DFT results

With r²SCAN+U, we obtain for Ba3Mo2O8 [C2] a cV(298 K) of 0.363 J g⁻¹ K⁻¹. With r²SCAN+rVV10, we obtain for RbBaPS4 [Pnma] (evaluated at temperature T = 300 K) a cutoff frequency for 50% of the phonon heat transport of 28 cm⁻¹ and a cutoff frequency for 90% of the phonon heat transport of 156 cm⁻¹.